tetragonal Ti₂Fe₂Ir₂SnAl (space group P4̄m2), -3% uniaxial strain along [110] | GGA-PBEsol | density of states within about 0.2 eV of the Fermi level 0.340 states/eV per atom | spin polarisation near the Fermi level 37.94 % | largest spin moment on one atom 0.556 μB | uniaxial stress, positive in tension -7.625 GPa
MnAlGe (space group Pmmn), spins up-up-down-down | GGA-PBEsol (remark: doubtful) | energy relative to the parallel start 66.79 meV per Mn atom
rhombohedral Hf₂PtNiGe₂ (space group R3m), on the lattice of Ti2PtNiGe2 | r²SCAN | hole mass (harmonic mean over directions) 0.552 m_e | shear modulus (Hill average) 93.78 GPa | Young's modulus (Hill average) 248.6 GPa | elastic constant C11 361.4 GPa | elastic constant C12 180.4 GPa
orthorhombic Au₄CoGa (space group Cmmm) | MACE-MPA-0 (machine-learned potential) | shear modulus (Hill average) 25.56 GPa | Young's modulus (Hill average) 72.00 GPa | Poisson's ratio (Hill average) 0.408 | longitudinal speed of sound in a polycrystal 3.270 km/s | transverse speed of sound in a polycrystal 1.286 km/s | elastic Debye temperature 170.8 K